First-principles data

Sr5Cu2O8 (I4/mmm) was studied in r²SCAN shifted to the HSE06 gap, where its theoretical absorption onset energy minus bandgap equals 0.79 eV, its photon energy at which the direct absorption coefficient reaches 10 μm⁻¹ equals 3.18 eV, its direct contribution to the absorption coefficient at 589 nm equals 0.00 per μm and its ideal solar conversion efficiency of a 0.5 micron thick PV cell without phonon-assisted absorption equals 6.1 %.